DFT results

At the r²SCAN level, a neutral O interstitial in Ti2InGa (space group P4/mmm) (32-atom cell, from the pure elements) shows a defect formation enthalpy ΔH$_{f}$ of -3.10 eV. At the HSE06 level, neutral V$_\text{Br}$ in BaBiBrCa (space group R-3m) (32-atom host supercell, chemical potentials taken from the elemental phases) (remark: doubtful: it includes the strain energy of another functional's geometry) shows a defect formation enthalpy ΔH$_{f}$ of 4.19 eV. According to revTPSS, neutral N$_\text{i}$ in La$_{3}$PSe$_{2}$ (space group P-3m1) (24-atom host supercell, chemical potentials taken from the elemental phases) (remark: doubtful: it includes the strain energy of another functional's geometry) has a defect formation enthalpy ΔH$_{f}$ of -0.72 eV. According to PET-OMAD-S (machine-learned potential), neutral V$_\text{Cu}$ in CuGeTi (space group P6$_{3}$mc) (36-atom host supercell, chemical potentials taken from the elemental phases) has a defect formation enthalpy ΔH$_{f}$ of 0.51 eV. At the HSE06 level, neutral Ga$_\text{Ag}$ in Ag$_{3}$Bi$_{3}$GaS$_{8}$ (space group R-3m) (30-atom host supercell, chemical potentials taken from the elemental phases) (remark: doubtful: it includes the strain energy of another functional's geometry) shows a defect formation enthalpy ΔH$_{f}$ of -1.74 eV. At the r²SCAN level, a neutral Cd vacancy (site 3 of 3) in Cd3HgZn2Te6 (space group P3m1) (36-atom cell, from the pure elements) (remark: doubtful: it includes the strain energy of another functional's geometry) shows a defect formation enthalpy ΔH$_{f}$ of 2.18 eV. At the r²SCAN level, neutral V$_\text{Si}$ (site 1 of 5) in ordered Sn$_{0.0625}$Si$_{0.4375}$Ge$_{0.5}$ (space group Pmm2) (32-atom host supercell, chemical potentials taken from the elemental phases) shows a defect formation enthalpy ΔH$_{f}$ of 1.81 eV. According to PET-MAD-S 1.6 (machine-learned potential), neutral Xe$_\text{i}$ in ordered Cd$_{0.5}$Zn$_{0.5}$S$_{0.75}$Se$_{0.25}$ (space group P3m1) (32-atom host supercell, chemical potentials taken from the elemental phases) has a defect formation enthalpy ΔH$_{f}$ of 5.33 eV. According to LDA, a neutral Sb vacancy (next to 3 B) in InB4Sb5 (space group Cm) (30-atom cell, from the pure elements) (remark: doubtful: it includes the strain energy of another functional's geometry) has a defect formation enthalpy ΔH$_{f}$ of 0.64 eV. At the r2SCAN+SOC level, neutral Ta$_\text{Ti}$ in Ba$_{2}$O$_{6}$TaTi (space group Fm-3m) (40-atom host supercell, chemical potentials taken from the elemental phases) (remark: doubtful) shows a defect formation enthalpy ΔH$_{f}$ of 1.67 eV. At the OFR2 level, neutral V$_\text{Pt}$ in Ga$_{2}$PtRh$_{3}$ (space group P2/m) (24-atom host supercell, chemical potentials taken from the elemental phases) (remark: doubtful: it includes the strain energy of another functional's geometry) shows a defect formation enthalpy ΔH$_{f}$ of 1.81 eV. According to WC, neutral Cs$_\text{i}$ in B$_{3}$CsH$_{3}$ (space group Fm-3m) (28-atom host supercell, chemical potentials taken from the elemental phases) (remark: doubtful: it includes the strain energy of another functional's geometry) has a defect formation enthalpy ΔH$_{f}$ of 3.40 eV. At the rev-vdW-DF2 level, neutral V$_\text{Cd}$ (site 4 of 5) in Cd$_{5}$S$_{4}$Te$_{2}$Zn (space group P3m1) (36-atom host supercell, chemical potentials taken from the elemental phases) (remark: doubtful: it includes the strain energy of another functional's geometry) shows a defect formation enthalpy ΔH$_{f}$ of 0.78 eV. According to HSE06, neutral V$_\text{P}$ (site 1 of 6) in ordered InP$_{0.75}$As$_{0.25}$ (space group Pm) (32-atom host supercell, chemical potentials taken from the elemental phases) (remark: doubtful: it includes the strain energy of another functional's geometry) has a defect formation enthalpy ΔH$_{f}$ of 2.78 eV. According to MS0, a neutral F interstitial in HgZnSe2 (space group Pmn21) (32-atom cell, from the pure elements) (remark: doubtful: it includes the strain energy of another functional's geometry) has a defect formation enthalpy ΔH$_{f}$ of -1.27 eV. At the r2SCAN+SOC level, neutral N$_\text{C}$ (next to 4 Nb and 1 Ti) in CNNbTi (space group P-6m2) (36-atom host supercell, chemical potentials taken from the elemental phases) shows a defect formation enthalpy ΔH$_{f}$ of -1.33 eV. At the r2SCAN+D3(BJ)-ATM level, neutral V$_\text{Ca}$ in CaCu$_{4}$Rh (space group F-43m) (24-atom host supercell, chemical potentials taken from the elemental phases) shows a defect formation enthalpy ΔH$_{f}$ of 3.22 eV. According to PET-MAD-S 1.6 (machine-learned potential), neutral V$_\text{Se}$ (site 2 of 3) in ordered W$_{0.25}$Mo$_{0.75}$Se$_{1.5}$Te$_{0.5}$ (space group Imm2) (24-atom host supercell, chemical potentials taken from the elemental phases) (remark: doubtful: it includes the strain energy of another functional's geometry) has a defect formation enthalpy ΔH$_{f}$ of 3.01 eV. At the r²SCAN level, neutral V$_\text{Te}$ in PdTe (space group R3m) (in the tellurium-rich limit, using a cell of 30 atoms) shows a defect formation enthalpy ΔH$_{f}$ of 1.78 eV. According to PET-OMat-S (machine-learned potential), neutral Se$_\text{Bi}$ in Bi$_{2}$MnSe$_{4}$ (space group I4$_{1}$/amd) (28-atom host supercell, chemical potentials taken from the elemental phases) has a defect formation enthalpy ΔH$_{f}$ of 2.14 eV. According to r²SCAN, a neutral Mg-on-Zn antisite in MgCdZn2O4 (space group I-42m) (32-atom cell, from the pure elements) has a defect formation enthalpy ΔH$_{f}$ of -2.51 eV. At the HSE06 level, a neutral F interstitial in Rb2CdSnTe4 (space group I-42m) (32-atom cell, from the pure elements) (remark: doubtful: it includes the strain energy of another functional's geometry) shows a defect formation enthalpy ΔH$_{f}$ of -1.62 eV. According to r²SCAN, neutral V$_\text{Sc}$ (8-fold site) in As$_{3}$Sc$_{5}$ (space group P6$_{3}$/mcm) (in the scandium-rich limit, using a cell of 48 atoms) has a defect formation enthalpy ΔH$_{f}$ of 0.71 eV. At the HSE06 level, neutral La$_\text{i}$ in La$_{3}$Mg$_{4}$ (space group I4/mmm) (in the lanthanum-rich limit, using a cell of 35 atoms) (remark: doubtful: it includes the strain energy of another functional's geometry) shows a defect formation enthalpy ΔH$_{f}$ of 1.49 eV. According to PBEsol, a neutral Hg-on-Zn antisite (site 4 of 4) in Hg2Zn4STe5 (space group Cm) (36-atom cell, from the pure elements) has a defect formation enthalpy ΔH$_{f}$ of 0.67 eV. At the SevenNet-l3i5 (machine-learned potential) level, neutral V$_\text{Mn}$ in Fe$_{4}$MnTi (space group F-43m) (24-atom host supercell, chemical potentials taken from the elemental phases) shows a defect formation enthalpy ΔH$_{f}$ of 1.91 eV. At the PET-OMat-S+D3(BJ) (machine-learned potential) level, neutral V$_\text{Cs}$ (site 3 of 3) in ordered Cs$_{1.5}$Rb$_{0.5}$CdPb (space group Pm) (32-atom host supercell, chemical potentials taken from the elemental phases) shows a defect formation enthalpy ΔH$_{f}$ of 0.86 eV. According to r2SCAN+rVV10, a neutral V vacancy in Mn2V2O7 (space group P-1) (66-atom cell, from the pure elements) (remark: doubtful: it includes the strain energy of another functional's geometry) has a defect formation enthalpy ΔH$_{f}$ of 8.57 eV. At the PBEsol level, neutral As$_\text{Sb}$ in ordered InAs$_{0.75}$Sb$_{0.25}$ (space group I-42m) (32-atom host supercell, chemical potentials taken from the elemental phases) shows a defect formation enthalpy ΔH$_{f}$ of -0.26 eV. At the HSE06 level, neutral S$_\text{Sn}$ (next to 2 S and 4 Te) in Ge$_{3}$SSn$_{3}$Te$_{5}$ (space group P1) (24-atom host supercell, chemical potentials taken from the elemental phases) (remark: doubtful: it includes the strain energy of another functional's geometry) shows a defect formation enthalpy ΔH$_{f}$ of 1.33 eV. According to MACE-MPA-0 (machine-learned potential), neutral antisite vanadium on the Ag sublattice in AgSrTe$_{3}$V (space group P2$_{1}$/m) (24-atom host supercell, chemical potentials taken from the elemental phases) has a defect formation enthalpy ΔH$_{f}$ of 0.47 eV. At the MACE-MPA-0 (machine-learned potential) level, neutral Zr$_\text{Sb}$ in Sb$_{2}$Sc$_{3}$Zr (space group P-4m2) (24-atom host supercell, chemical potentials taken from the elemental phases) shows a defect formation enthalpy ΔH$_{f}$ of 3.63 eV.